Computed values

1. Ge4SeTe3 (space group Pm): PET-MAD-S 1.6 (machine-learned potential) bulk modulus B 31 GPa
2. InFe6Si (space group R-3m): PET-OMat-S (machine-learned potential) bulk modulus B 129 GPa